Calculated properties

r²SCAN predicts that a Si dangling bond (backed by two Ge and one Si) with P in place of the Si near the interface of HfO2/SiO2 on Si0.75Ge0.25(001) strained to Si (0.6 Å into the Si0.75Ge0.25 from interface 4, the lower (001) face of Si0.75Ge0.25 against SiO2) (remark: one site in one model; not checked against measurements) has a passivation reaction energy (negative if exothermic) exchanging atoms with black P and Si (Fermi level at mid-gap of Si0.75Ge0.25) of -1.41 eV.